{"formula": "Ta6Co16Ge7", "sg": "Fm-3m", "case": "(100) surface", "xc": "r2SCAN meta-GGA", "surface formation energy [J m-2]": 2.36}
{"formula": "silver cadmium gallium telluride AgCdGaTe3", "sg": "Cm", "case": "(100) surface", "xc": "r2SCAN meta-GGA", "remark": "may be polar", "surface formation energy [J m-2]": 0.31}
{"formula": "(111) intermetallic SrAg2Bi2 surface", "sg": "P4/nmm", "xc": "DFT (PBEsol)", "surface formation energy [J m-2]": 0.55}
{"formula": "Ca2YIr4Ge4", "sg": "I-42m", "case": "(301) surface", "xc": "r2SCAN meta-GGA", "remark": "perhaps lowered by a distortion", "surface formation energy [J m-2]": 1.38}
{"formula": "YSe5", "sg": "Cmcm", "case": "(041) surface", "xc": "r2SCAN+rVV10", "surface formation energy [J m-2]": 0.21}
{"formula": "(10-2) Na6Ge2S7 surface", "sg": "C2/c", "xc": "r2SCAN meta-GGA", "remark": "perhaps lowered by a distortion", "surface formation energy [J m-2]": 0.34}
{"formula": "lanthanum oxytelluride (La2O2Te)", "sg": "I4/mmm", "case": "(001) surface", "xc": "r2SCAN+rVV10", "remark": "may be polar", "surface formation energy [J m-2]": 1.78}
{"formula": "Ag2PbCdTe3S", "sg": "Cm", "case": "(111) surface", "xc": "r2SCAN+rVV10", "surface formation energy [J m-2]": 0.38}